DFT results

Q: What does r²SCAN give for the (303̄1)[12̄10] symmetric tilt grain boundary in hcp Ru (pulled along its normal at 0 K with the lateral lattice held, 60-site bicrystal 2.7 Å across at its narrowest with boundaries 12 Å apart, 450 eV cutoff, strain counted from the clean bicrystal's length) (remark: a lower structure of the boundary may exist; the cell's two boundaries interact)?
A: The most-elongated Ru-Ru bond distance at a strain of 0% is 3.07 Å and the maximum void radius under 0% tensile strain, atomic radii not subtracted is 2.1 Å.